DFT results

At the transition-state theory on PBEsol with r2SCAN+rVV10's prefactor level, isolated W(ads) at step B (triangular microfacet) of Mg(0001) (remark: the same calculation in r2SCAN+rVV10 missed its lab check on barriers; the adatom is metastable, as it's lower once it enters or rearranges the surface; functionals disagree on its spin; only a scale, as the barrier is under 3 kT) shows a terrace diffusion hop rate per path at 25 °C of 1.3e+11 s⁻¹, a terrace diffusion hop rate per path at 100 °C of 2e+11 s⁻¹, a terrace diffusion hop rate per path at 250 °C of 3.3e+11 s⁻¹ and a terrace diffusion hop rate per path at 400 °C of 4.4e+11 s⁻¹.

According to transition-state theory on r2SCAN+rVV10 with PBEsol's prefactor, a single Sn adatom at a B step (with a triangular microfacet) of Rh(111) (remark: this method missed its lab check on barriers; the slab's magnetism may be an artefact) has a terrace diffusion hop rate per path at 25 °C of 5.2e+09 s⁻¹, a terrace diffusion hop rate per path at 100 °C of 1.6e+10 s⁻¹ and a terrace diffusion hop rate per path at 250 °C of 6e+10 s⁻¹.

According to transition-state theory on r2SCAN+rVV10 with PBEsol's prefactor, an isolated Bi adatom at the A-type step (square microfacet) of Ti(0001) (remark: this method missed its lab check on barriers; only a scale, as the barrier is under 3 kT) has a terrace diffusion hop rate per path at 25 °C of 1.6e+11 s⁻¹, a terrace diffusion hop rate per path at 100 °C of 2.2e+11 s⁻¹, a terrace diffusion hop rate per path at 250 °C of 3.2e+11 s⁻¹ and a terrace diffusion hop rate per path at 400 °C of 4e+11 s⁻¹.

According to transition-state theory on r2SCAN+rVV10, an isolated Cu adatom at the A-type step (square microfacet) of Zn(0001) (remark: this method missed its lab check on barriers; the adatom is metastable, as it's lower once it enters or rearranges the surface; only a scale, as the barrier is under 3 kT) has a terrace diffusion hop rate per path at 100 °C of 2.1e+11 s⁻¹, a terrace diffusion hop rate per path at 250 °C of 4.2e+11 s⁻¹ and a terrace diffusion hop rate per path at 400 °C of 6.2e+11 s⁻¹.